Calculated properties

compound; system; functional; remark; result
hydroxylated monoclinic HfO2(-111), with 2.3 terminal OH and 2.3 bridging OH per nm², then modified (added HCl: 0.8 per nm²); recoil ejection of Cl from the surface, kick along the outward normal to the Cl atom, which has 1 Cl-Hf bond to the surface and is outermost, 1.31 nm² cell at 0 K; HSE06 on r²SCAN geometries; not checked against measurements; frozen-atom removal energy (to take neutral Cl far away with every atom frozen) 5.42 eV
initially clean Mo(100) with 10.1 N atoms added per nm²; recoil ejection of Mo from the surface, kick along the outward normal to the Mo atom, which has 9 Mo-Mo and 4 Mo-N bonds to the surface and lies 0.25 Å below the highest atom, 0.79 nm² cell at 0 K; RPBE on r²SCAN geometries; the same calculation in r2SCAN missed its lab check on differences between elements' cohesive energies; frozen-atom removal energy (to take neutral Mo far away with every atom frozen) 7.22 eV